Simulation summary

| Crystal | Space group | System | Theory | Remark | Result |
|---|---|---|---|---|---|
| amorphous multicomponent oxide with In, Ga and Zn cations in a mole ratio of 1:3:2 | - | O atom (bonded to 3 Ga and 1 Zn; 3.77 Å from the defect) at an O vacancy holding two H (charge +2; as one H on metal and a hydroxyl; the missing O was bonded to 1 In, 1 Ga and 2 Zn; nearest metals Ga at 1.7 Å, Zn at 2.1 Å, Zn at 2.3 Å, In at 2.8 Å and Ga at 3.5 Å) | r²SCAN | such values missed their lab check; a learned potential made the glass | ¹⁷O QCC (C_Q) 3.49 MHz; EFG asymmetry parameter η 0.37 |
| a-Si3N4 with 4.3 NH2/nm² and 4.3 NH/nm² | - | reaction [C2H3O2]* + Ru(PhEt)(Et-chd) → [C2H3O2]Ru(PhEt)* + Et-chd (Ru(PhEt)(Et-chd) = (1-ethyl-1,4-cyclohexadiene)(ethylbenzene)ruthenium) at a full inhibitor layer of acetic acid (bound by AcOH + NH2* → C2H3O2* + NH3; 4.3 per nm²), 10 Pa gas pressure, 1.16 nm² cell | transition-state theory on r2SCAN+rVV10 | not checked against measurements; crowded by its periodic images; from a constrained structure, not a true saddle; its edge-sharing tetrahedra may be unusually reactive; one patch of a glass that a learned potential made; the products lie above the transition state; the slab has a lower form; with estimated vibrations | lg(r_net / s⁻¹) per site, competing pathways excluded, T = 150 °C -20.3; lg(r_net / s⁻¹) per site, competing pathways excluded, T = 250 °C -16.4; lg(r_net / s⁻¹) per site, competing pathways excluded, T = 350 °C -13.7 |
| the gas-phase dissociative ionization e⁻ + 1-C6H12 → nPr⁺ (rearranged) + allyl + 2 e⁻ | - | parent molecule: 1-hexene, allyl: allyl radical | PBE0-D3(BJ)//ωB97X-D3(BJ) | - | thermochemical threshold at 0 K 10.16 eV |
| diamond cubic Si | Fd-3m, cubic | Mn_i, charge 0, spin 3/2, about C3v symmetry, nucleus: Si with 4 Si at 2.35 to 2.36 Å, 4.5 Å from the atom with the most spin, mean of 6 alike | r2SCAN on HSE06 geometries | - | spin-up minus spin-down electron count in the atom's Voronoi cell -0.002 electrons |
| gaseous Co(allyl) | - | name: (allyl)cobalt | PBE0-D3(BJ)//ωB97X-D3(BJ) | not checked against measurements | vertical ionisation energy (VIE) 6.69 eV; IE_ad 6.59 eV; vertical first electron affinity 0.75 eV |
| wurtzite-type AlN with indium on 8.33% of the cation sites, filling adjoining basal planes sequentially | - | Al44In4N48 periodic cell, no epitaxial constraint, relaxed lattice | r2SCAN+rVV10 | - | theoretical density 3.731 g/cc; effective frequency of polar phonons polarized perpendicular to c 651 1/cm; effective polar phonon frequency along the c axis 609 1/cm |
| Ni vacancy on Ni/Si-terminated δ-Ni2Si(101) | - | without reconstruction, thermodynamically most stable termination | RPBE + transition-state theory with r2SCAN vibrations | the same calculation in r2SCAN missed its lab check on pure metals' adatoms | log10 D_defect (cm²/s) at 300 °C, ∥ [010] -8.2; log10 [δ_sD_s (cm³/s)] along [010], 100 °C, stoichiometric compound -24.4; log10 [δ_sD_s (cm³/s)] along [010], 300 °C, stoichiometric compound -19.3; log10 [δ_sD_s (cm³/s)] along [010], 400 °C, stoichiometric compound -17.9 |
| aqueous oxidation of the Ge-Si bond of Ge(SiH3)(OH)2-SiH3 (a cluster model of SiGe) by peracetic acid with HF | - | microsolvated by 3 additional waters, 1 M etchant with its components preassociated, oxidation via a stepwise route | ωB97M-V/SMD//B3LYP-D4 | this method missed its lab check; ωB97M-V's barriers for Ge and SiGe are far above those from measured etch rates | ΔE‡_elec(gas) contribution to ΔG‡ (25 °C) 30.4 kJ/mol; continuum solvation contribution to the Gibbs energy of activation at 25 °C -11.3 kJ/mol; ΔZPVE term in ΔG‡ (25 °C) 3.6 kJ/mol; thermal enthalpy correction to ΔG‡ (excluding ZPE) at 25 °C -1.1 kJ/mol; entropy term (-TΔS) of the free energy barrier at 25 °C 57.2 kJ/mol |